First-principles data

[DFT-r2SCAN] amorphous oxide of In and Zn in the atomic ratio 1:3, O atom (bonded to 5 Zn; to 4 Zn without the defect; 2.65 Å from the defect) at interstitial H (charge -1; as H on metal; nearest metals Zn at 1.7 Å, Zn at 1.8 Å, Zn at 2.4 Å, Zn at 3.0 Å and Zn at 3.3 Å) (remark: such values missed their lab check; a learned potential made the glass; it may ionize in a larger cell; usually not the lowest form at this charge): ¹⁷O NMR quadrupolar coupling parameter C_Q = -2.78 MHz, η (EFG) = 0.58
[DFT-HSE06] alpha-Al2O3 (R-3c), pair made of carbon at the oxygen position and zirconium at the aluminum position (C_O–Zr_Al), charge 0, spin 1/2, about C1 symmetry, nucleus: Zr with 5 O at 2.00 to 2.18 Å and 1 C at 2.04 Å, part of the defect, 2.04 Å from the atom with the most spin: atomic f spin population ρ_f (PAW sphere) = 0.003 electrons
[one-shot HSE06 on r²SCAN+rVV10 orbitals and geometries] a free-standing (100) film of 8 cation layers cut from rock salt (Fm-3m) AlN, 2×2 cell, with 2 HF taken up on each face per 32 Å² cell (remark: not checked against measurements): polymorph energy of the parent crystal versus bulk wurtzite (P63mc) = 314.4 meV per cation
[rev-vdW-DF2] α-In2Se3-type In2S3 bilayer with AcBbA BcCaB stacking and the fourfold-coordinated cations of both layers next to the interface, at -2% biaxial strain, sites lettered from the bottom, anions in capitals (remark: not checked against measurements; a layer's own planes slip at some shifts, so it may keep its form only by symmetry): VB edge position relative to E_vac on the upper side = -7.085 eV, CBM energy referenced to the top-surface vacuum level = -6.158 eV